Computed values

| crystal | space group | system | functional | remark | result | experiment |
|---|---|---|---|---|---|---|
| alpha-ZnSO4 | - | - | r²SCAN | - | crystallographic density Dx 3.91 g cm⁻³; energy above the lowest-energy combination of other phases -50 meV/atom; crystal binding energy relative to isolated atoms 4.20 eV/atom | density 3.8 g/cm³, cohesive energy 2389 kJ/mol (atomisation enthalpy at 298 K) |
| Sc2InHf2N3 | P6_3/mmc | - | r²SCAN | - | formation energy per atom -1.65 eV/atom | - |
| Cu5FeO8 | F-43m | - | r2SCAN+U | - | net spin moment 0.21 μ_B/atom | - |
| Fe5Ni2 | I4/mmm | (001) face | r²SCAN | - | γ_surf 2.23 J m⁻² | - |
| CaGeO3 perovskite | Pnma | - | r²SCAN | - | r2SCAN electronic dielectric constant 4.08 | - |
| Ba2PtSb2 | C2/m | - | r2SCAN+rVV10 | - | bulk modulus K 46 GPa | - |
| Tm2InTe | P4/mmm | - | HSE | 4f levels left out | computed energy gap 0.00 eV | - |
| NdPtSn | Pnma | - | r²SCAN | - | crystallographic density Dx 10.92 g cm⁻³; energy above the lowest-energy combination of other phases -116 meV/atom; N(EF) 0.51 per eV per atom | - |